compound	symmetry	method	formation energy [eV/atom]
Cd3Hg3S5Se	P3m1	DFT (PBEsol)	-0.4